{"compound": "SrAgAl6 intermetallic", "space_group": "P4/mmm", "system": "(0 0 1) surface plane, outermost layer Sr, subsurface Al", "method": "r2SCAN meta-GGA", "work function φ [eV]": 2.24}
{"compound": "Br4S9V4", "space_group": "P4/nmm", "method": "r2SCAN+rVV10", "interlayer distance in the bulk crystal [Å]": 7.02, "closest atomic contact between neighboring layers [Å]": 3.65}
{"compound": "silver zinc indium sulfide AgZn3InS5", "space_group": "P1", "system": "Va_Ag, under growth conditions most conducive to the defect, on the 1a site at (0, 0, 0)", "method": "r2SCAN with HSE06 band edges", "remark": "further charges may be stable", "formation energy in the +1 charge state with the Fermi level at the valence band maximum [eV]": 1.91, "formation energy in the 0 charge state with the Fermi level at the valence band maximum [eV]": 1.31, "formation energy in the -1 charge state with the Fermi level at the valence band maximum [eV]": 1.58}
{"compound": "zinc-blende aluminum arsenide", "system": "(O_As + Va_Al) complex", "method": "HSE06 hybrid DFT", "ε(+1/0) − E_v [eV]": 0.16, "E_c − ε(+1/0) [eV]": 1.93, "ε(0/−1) − E_v [eV]": 0.72, "E_c − ε(0/−1) [eV]": 1.37, "ε(−1/−2) − E_v [eV]": 1.07, "E_c − ε(−1/−2) [eV]": 1.02}
{"compound": "strontium gallium nitride Sr3GaN3", "space_group": "P63/m", "system": "(0001) surface plane, outermost layer Sr3GaN3, subsurface Sr3GaN3, from the bulk band edges", "method": "HSE06 hybrid DFT", "electron affinity χ [eV]": 2.55}
{"compound": "gallium aluminum oxide GaAl3O6", "space_group": "P-1", "system": "Mg_Al, on the 2i (0.32, 0.08, 0.68) site", "method": "HSE06 hybrid DFT", "remark": "further charges may be stable", "zero-phonon line (ZPL) for electron capture at q = 0 [eV]": 5.11, "reorganisation energy λ for electron capture by a centre of charge 0 [eV]": 1.33, "mean energy of the phonons coupled to electron capture by a center of charge 0 [meV]": 68, "lower bound on the electron–phonon coupling strength (Huang–Rhys S) for electron capture at defect charge 0": 19.7, "configuration-coordinate crossing-point barrier for electron capture by the 0 charge state [eV]": 2.68, "free-to-bound emission peak (radiative electron capture, initial q = 0) [eV]": 3.78}
{"compound": "ZnSeO3", "space_group": "Pbca", "system": "(001) surface, ending in O over Zn, from the bulk band edges", "method": "HSE06 hybrid DFT", "ionisation energy [eV]": 7.74}
{"compound": "CaIrO3 (calcium iridate)", "space_group": "P6322", "system": "(10-10) surface plane, outermost layer Ca, subsurface 2 O", "method": "r2SCAN meta-GGA", "direction-averaged surface stress (tensile positive) [N/m]": 0.0}